* bare Cu(111) versus hydroxylated monoclinic ZrO2(-111), with 4.5 bridging OH per nm², initial uptake of tetrakis(dimethylamido)zirconium after the inhibitor (dimethylamino)trimethylsilane (100 Pa; a layer with a one-molecule gap in each cell wherever it stays), precursor at 10 Pa: transition-state theory on rev-vdW-DF2//r2SCAN+rVV10 (no better than guessing on published processes) (remark: this method missed its lab check on sticking probabilities; first steps on ideal surfaces, not a film's selectivity; this approach missed its lab check on selectivity) log10 of the ratio of the uptake rate on Cu(111) to that on ZrO₂ at 150 °C 8.5